crystal  space group  system  method  remark  result
α-quartz SiO2  P3221  Mg on Si's site next to interstitial F, charge -2, spin 1/2, about C1 symmetry, nucleus: O with 1 Si at 1.67 Å and 1 Mg at 2.19 Å, part of the defect and with the most spin  r²SCAN on HSE06 geometries  in a test radical the isotropic part was over 25% off the all-electron value  isotropic ¹⁷O hyperfine coupling a -95.6 MHz; axial ¹⁷O hyperfine coupling b (A∥ = a + 2b) -129 MHz
monoclinic HfO<sub>2</sub>  No. 14  B<sub>i</sub> center, charge -2, spin 1/2, about C1 symmetry, nucleus: O with 4 Hf at 2.12 to 2.27 Å, 2.64 Å from the atom with the most spin  DD-PBE0 on HSE06 geometries  this charge is never the stable one  isotropic ¹⁷O hyperfine coupling a -42.0 MHz; axial ¹⁷O hyperfine coupling b (A∥ = a + 2b) -9.02 MHz; quadrupole coupling eQVzz/h of ¹⁷O 0.98 MHz; net spin on the atom (in its Voronoi cell) 0.072 electrons
alpha-Al<sub>2</sub>O<sub>3</sub>  -  Si<sub>Al</sub>–V<sub>O</sub> complex, charge -2, spin 1/2, about C1 symmetry, nucleus: O with 4 Al at 1.84 to 2.16 Å, 3.29 Å from the atom with the most spin  HSE06  -  isotropic ¹⁷O hyperfine coupling a -29.2 MHz; axial ¹⁷O hyperfine coupling b (A∥ = a + 2b) -2.76 MHz; quadrupole coupling eQVzz/h of ¹⁷O 2.29 MHz; field-gradient asymmetry η 0.37; net spin on the atom (in its Voronoi cell) 0.027 electrons; net s spin on the atom (in its PAW sphere) 0.003 electrons
InGaZnO<sub>4</sub>  No. 10  H<sub>i</sub>–O<sub>i</sub> complex, Ga and Zn ordered in rows, charge 0, spin 1/2, about C1 symmetry, nucleus: O with 1 Ga at 1.84 Å and 2 Zn at 1.95 to 2.02 Å, 2.33 Å from the atom with the most spin  r²SCAN on HSE06 geometries  this charge is never the stable one; in a test radical the isotropic part was over 25% off the all-electron value  isotropic ¹⁷O hyperfine coupling a -63.2 MHz; axial ¹⁷O hyperfine coupling b (A∥ = a + 2b) -33.8 MHz